First-principles data

PBE0-D3(BJ) on r2SCAN+rVV10 geometries gives the reaction Si-O + H2 → Si-H + H-O of one molecule with one Si-O bond in vitreous SiO2 (single typical site: bond length 1.63 Å, Si under attack with 4 O neighbors, departing O with 2 Si neighbors and a bond angle of 128°) (remark: the same calculation in r2SCAN+rVV10 missed its lab check on reaction energies; a learned potential made the glass) an overall reaction energy from the free gas molecule and guest-free glass to the product (negative if downhill) of 1.55 eV.
HSE06-D3(BJ)//r2SCAN+rVV10 predicts that the reaction OH* + BuSH → SBu* + H2O (BuSH = butanethiol) on a-TiO2 (4.1 OH/nm²) (1.46 nm² supercell) (remark: not checked against measurements; one patch of a glass that a learned potential made) has a reaction energy from the separated reactants to the adsorbed products of -0.89 eV, a ΔE, separated reactants → separated products of -0.21 eV and a gaseous product desorption energy of 0.68 eV.
LDA predicts that Sc-doped, O-deficient tetragonal HfO2 (P42/nmc) with Sc on 6.25% of cation sites and compensating vacancies on 1.56% of O sites (coherent with the (111) plane of the polar phase at +2% biaxial strain, in its own most stable orientation, one SQS supercell (Hf30Sc2O63)) (remark: the same calculation in r2SCAN+rVV10 missed its lab check; the tetragonal cell is distorted, and is tetragonal only on average) has a mean static dielectric constant at fixed strain of 33.4, a static κ normal to the film at fixed strain, fourfold axis about 55° off the film normal of 27.5, a smallest principal static relative permittivity, strain-clamped of 20.3, a middle principal static relative permittivity at fixed strain of 32.6 and a highest principal component of the static clamped-strain permittivity of 47.3.
r²SCAN predicts that wurtzite Ga0.75Sc0.25N with La on 16.7% of the cation sites (stress-free, one quasi-random Ga28Sc12La8N48 cell, single domain) (remark: the same calculation in r2SCAN+rVV10 missed its lab check) has a d33 piezoelectric coefficient of 14.5 pm/V, a d31 piezoelectric coefficient of -6.5 pm/V, a d15 piezoelectric coefficient of -7.8 pm/V and an effective thin-film piezoelectric constant d33,f, clamped in plane, along c of 7.69 pm/V.
PBEsol ΔSCF on r2SCAN+rVV10 geometries predicts that a surface Zn atom (bonded to 3 O, and to C and Zn of the adsorbate; 1.5 Å below the adsorbate-free surface's top heavy atom) beside intact adsorbed ZnMe2 on clean a-InGaZnO4 slab (surface concentration Γ = 0.86 nm⁻²) (remark: its lab check passed, but had no case like this; one small patch, and a learned potential made the glass; at best metastable, as a reacted form is lower) has a Zn 2p3/2 CLS relative to the substrate component of 0.36 eV.
DD-PBE0 predicts that O-vacancy defect in an a-Ga-Zn-O film composition of Ga:Zn = 5:1 (atomic) (realization no. 2 of the 174-atom cell) (remark: a learned potential made the glass; not checked against measurements) has an energy separation EC − ET for the +2/0 transition between the lowest-energy sites of the two charge states of 0.79 eV.
CCSD(T)//ωB97X-D3(BJ) gives the gas-phase dissociative electron attachment e⁻ + GeH3(NHMe) → GeH2(NHMe)⁻ + H (remark: not checked against measurements) a minimum energy thermochemically required for the reaction at 0 K of 1.96 eV.
ωB97M-V//ωB97X-D3(BJ) gives the gas-phase reaction RuCp2 + SiH(OSiH3)3 → RuHCp + Si(OSiH3)3(cyclo[CHCHCHCHCH]) (second reactant: a molecular model of a hydride; surface modeled: silica) (remark: not checked against measurements) an enthalpy change at 298 K from the separated reactants to the singlet activated complex of step 1 of 2 of 134.5 kJ/mol.
rev-vdW-DF2 gives the reaction Al(N(CH3)2)(Cp)* → Al(Cp)* + N(CH3)2* on Al-terminated Al3Ta(110) (remark: this method missed its lab check) a barrier height from the adsorbed reactant to the transition state of 1.11 eV.
r²SCAN gives InGaZnO4 (R3m) with Nb on 11.1% of the Ga sites (1.4×10²¹ cm⁻³) (crystal with Ga and Zn in separate layers, periodic array of neutral dopants, at the undoped r2SCAN lattice, site symmetry m, no spin-orbit coupling) (remark: not checked against measurements; another form is close in energy, and other methods may prefer it) an EF − EC (undoped host with the same number of electrons in jellium) of 1.344 eV.
transition-state theory on r2SCAN+rVV10 (no better than guessing on published processes) predicts that the initial uptake of (cyclopentadienyl)tris(dimethylamido)hafnium after the inhibitor butyl(dimethylamino)dimethylsilane (100 Pa; a full layer wherever it stays) on clean W(110) compared with amorphous SiO2 with an OH density of 4.1 nm⁻² (precursor gas at 10 Pa) (remark: this method missed its lab check on sticking probabilities; first steps on ideal surfaces, not a film's selectivity; one patch of a glass that a learned potential made; the slab has a lower form; this approach missed its lab check on selectivity; uptake on SiO2 is rough; uptake on W(110) is rough) has a log10 of the uptake rate ratio of W(110) to SiO2 at 150 °C of -6.0, a log10 of the uptake rate ratio of W(110) to SiO2 at 250 °C of -5.4 and a log10 of the uptake rate ratio of W(110) to SiO2 at 350 °C of -4.9.
rev-vdW-DF2 on r2SCAN+rVV10 geometries predicts that the reaction Si-N + HBr → Si-Br + H-N of one molecule with one Si-N bond in vitreous Si2N2O (one site chosen for a low-lying product: 1.87 Å bond, attacked Si with 1 O and 3 N neighbors, leaving N with 3 Si neighbors, angles to the bond 89° and 153°) (remark: barely checked against measurements; a learned potential made the glass; probably about 0.2 eV too low, to judge by coupled cluster on molecules) has a transition-state energy relative to the gas-phase molecule and pristine glass of 1.65 eV and an activation energy Ea from the lowest-energy pre-reaction state at the bond of 1.17 eV.
ωB97X-D3(BJ) predicts that gaseous MoO2I⁻ (triplet, anion of: iododioxomolybdenum) has a stockholder (Hirshfeld) charge on Mo of 0.45 e, a net charge on each O atom from Hirshfeld population analysis of -0.52 e, a stockholder (Hirshfeld) charge on I of -0.42 e, an integrated spin density on the Mo atom (Hirshfeld partitioning) of 1.78, a spin population (Hirshfeld) of each oxygen atom of 0.05 and an integrated spin density on the I atom (Hirshfeld partitioning) of 0.11.
PBE0-D3(BJ)//ωB97X-D3(BJ) gives the gas-phase dissociative electron attachment e⁻ + CoCl3 → CoCl2 + Cl⁻ (remark: not checked against measurements) a minimum energy thermochemically required for the reaction at 0 K of -1.58 eV.
r2SCAN-D4//ωB97X-D3(BJ) gives the reaction BCl2(g) → BCl(g) + Cl(g) (remark: not checked against measurements) a BDE at 0 K of 3.90 eV.
ωB97X-D3(BJ) gives gaseous NiI(NH2)⁻ (doublet, anion of: amidoiodonickel) a stockholder (Hirshfeld) charge on Ni of -0.13 e, a stockholder (Hirshfeld) charge on I of -0.49 e, a Hirshfeld charge of the amido ligand of -0.37 e, an integrated spin density on the Ni atom (Hirshfeld partitioning) of 0.91, an integrated spin density on the I atom (Hirshfeld partitioning) of 0.02 and a Hirshfeld spin population on the NH2 ligand of 0.06.
r2SCAN+rVV10//rev-vdW-DF2 predicts that *Rh(CH2CHCHCH2) → *Rh(CH2CHCHCH) + *H over Rh(111) (remark: the same calculation in rev-vdW-DF2 missed its lab check; the slab's lower magnetic state isn't used) has a barrier height from the adsorbed reactant to the transition state of 0.39 eV.
LC-ωPBE-D3(BJ)/SMD//B3LYP-D4 gives the formation of CH3OH and SiF(OH)3 from Si(OH)3(OCH3) and HF in aqueous solution (1 M in pure H2O, no dissociation, no explicit solvent waters) (remark: checked against only a few measurements; the continuum hydrates HF too weakly) a ΔrG(25 °C) of -42.4 kJ/mol.
r²SCAN predicts that Al on Hf's site in a stack of amorphous HfO2 between TaN(001) electrodes (8.9 Å from the electrode's outer plane at interface 2, in the amorphous HfO2, at a site bonded to 6 O, 8.0×10¹³ per cm²) (remark: one site in one model; the defect moves or rebonds away from this site) has a ΔN_Bader of the electrode due to the defect (positive for electrons gained) of -0.06, a Bader effective charge of the Al atom (negative = electrons gained) of 2.58 e and a closest-neighbor bond length of the Al atom, to O of 1.82 Å.
r2SCAN+rVV10 gives benzaldehyde adsorbed on amorphous Si3N4 with 4.3 NH2 and 4.3 NH per nm² (non-dissociative adsorption, θ = 0.86 nm⁻²) (remark: one small patch, and a learned potential made the glass; the surface is metastable, as it has a lower form; at best metastable, as a reacted form is lower in r2SCAN+rVV10) a distortion energy of the surface on adsorption of 0.07 eV, a ΔE_def of the adsorbate of 0.02 eV, an interaction energy of the strained adsorbate and surface in the distortion/interaction analysis of -0.91 eV and a nonlocal dispersion contribution to the adsorption energy of -0.42 eV.
GGA-PBEsol gives Li3Au (Fm-3m) (crystal structure from r2SCAN) (remark: the lattice has imaginary phonons at 295 K in one or more functionals) a ρ₀λ product (constant mean free path approximation) of 12.3 ×10⁻¹⁶ Ω m².
transition-state theory with Eckart tunneling on r2SCAN-D4//ωB97X-D3(BJ) gives the gas-phase silylation InCp + SiH4 → In(SiH3) + CpH (remark: not checked against measurements) a log10 of the high-pressure-limit rate constant (cm³ molecule⁻¹ s⁻¹) at 100 °C of -36.5, a log10 of the high-pressure-limit rate constant (cm³ molecule⁻¹ s⁻¹) at 200 °C of -31.4, a log10 of the high-pressure-limit rate constant (cm³ molecule⁻¹ s⁻¹) at 300 °C of -28.0 and a log10 of the high-pressure-limit rate constant (cm³ molecule⁻¹ s⁻¹) at 400 °C of -25.5.
HSE06-D3(BJ) on r2SCAN+rVV10 geometries predicts that a 3-layer stack of BN in Ab Ca Ab stacking (sites lettered from the bottom, anions in capitals) (remark: not checked against measurements) has a change in electrostatic potential from the bottom vacuum to the top vacuum of 0.0 mV and a 2D sheet polarization normal to the plane (positive toward the top) of 0.000 pC/m.
HISS gives N on O's site in amorphous In-Ga-Zn oxide (In:Ga:Zn = 3:1:1) (mean over sites) (remark: a learned potential made the glass; not checked against measurements, and a related check on crystals missed; a single hole may be bound too weakly) a charge-state transition level (+/0) under the CBM of 0.95 eV, a charge-state transition level (0/-) under the CBM of 0.73 eV, a charge-state transition level (+/0) referenced to the VBM of 2.17 eV and a charge-state transition level (0/-) referenced to the VBM of 2.39 eV.
RPBE at r2SCAN's lattice gives the complex formed by an interstitial H atom and a missing Si atom (H_i–V_Si) in zinc-blende SiGe (ordered alloy host, Cs-symmetric defect with charge 0) a H–Ge bond length at the defect (64-site supercell, single k-point) of 1.555 Å.
HISS gives a-Al2O3/a-InGaZn4O7 interface with a nearby oxygen vacancy (2.6 Å into the amorphous InGaZn4O7 from interface 2, total charge +2, reaction: H in the O vacancy + H on a nearby anion → the vacancy + H2) (remark: one path at one site in one model; the reactants have a lower arrangement; not checked against measurements) a forward reaction barrier of 0.47 eV and a total-energy change from initial to final state of -0.01 eV.
r2SCAN+rVV10 predicts that one H2O molecule in Si44O66 model of amorphous SiOₓ with x = 1.5 (single-cell bottleneck in a ring containing 8 silicon and 6 oxygen atoms, center-to-nearest-atom distance 2.11 Å in the pristine glass, closest approach 1.64 Å between H and O, evaluated at the transition state) (remark: the glass is a bond-switching model) has a molecular Bader charge of -0.02 e, a r_max (longest bond in the molecule) of 0.973 Å, a greatest distance moved by any atom of the glass of 0.48 Å and a strain energy E_strain of the host glass of 0.55 eV.
transition-state theory on rev-vdW-DF2//r2SCAN+rVV10 (no better than guessing on published processes) predicts that the initial uptake of (2,4-dimethylpentadienyl)(ethylcyclopentadienyl)ruthenium after the inhibitor trimethoxy(propyl)silane (100 Pa; a full layer wherever it stays) on bare TiN(100) vs. amorphous SiO2 (4.1 OH nm⁻²) (precursor gas at 10 Pa) (remark: this method missed its lab check on sticking probabilities; first steps on ideal surfaces, not a film's selectivity; one patch of a glass that a learned potential made; the limits are for a further step that takes 1 s or no time; the slab has a lower form; this approach missed its lab check on selectivity; uptake on SiO2 is rough; uptake on TiN(100) may be too high) has a lower bound on log10 of the TiN(100):SiO2 uptake-rate ratio at 150 °C of -10.3, a lower bound on log10 of the TiN(100):SiO2 uptake-rate ratio at 250 °C of -2.9, a lower bound on log10 of the TiN(100):SiO2 uptake-rate ratio at 350 °C of -4.1, a log10 of the TiN(100)/SiO2 uptake rate ratio, upper limit, at 150 °C of 2.4, a log10 of the TiN(100)/SiO2 uptake rate ratio, upper limit, at 250 °C of 1.2 and a log10 of the TiN(100)/SiO2 uptake rate ratio, upper limit, at 350 °C of 0.0.
detailed balance with unit sticking on RPBE//rev-vdW-DF2 predicts that TaBr3* on Si-terminated TaSi2(10-12) (remark: the same calculation in rev-vdW-DF2 missed its lab check on binding energies; the surface itself rearranges) has a log10(kd/s⁻¹) for desorption at 200 °C of -13.8, a log10(kd/s⁻¹) for desorption at 300 °C of -8.1 and a log10(kd/s⁻¹) for desorption at 400 °C of -4.2.
ωB97M-V//ωB97X-D3(BJ) gives gaseous AlMe2(NSi2H6) (name: (disilylamido)dimethylaluminium) a cation energy change on optimisation from the neutral molecule's geometry of -0.71 eV.
r2SCAN+rVV10 predicts that h-AlN (layers fixed flat) with 25% In on the cation sublattice in fully substituted c-axis columns (supercell of Al36In12N48, σij = 0 for all components) (remark: not checked against measurements) has a cell parameter a of 3.388 Å and a lattice parameter c of 4.427 Å.
DD-RSH-CAM predicts that Mn on Si's site in diamond cubic Si (Fd-3m) (remark: less sure for a partly filled d or f shell; this method missed its lab check) has a charge-state transition level (0/-) referenced to the VBM of 0.68 eV and a charge-state transition level (0/-) under the CBM of 0.41 eV. Measurements on Si (Fd-3m) find a defect level below the conduction band of 0.43 eV (for Mn, acceptor, substitutional) and a defect level below the conduction band of 0.43 eV (for Mn, acceptor, 0/-, substitutional).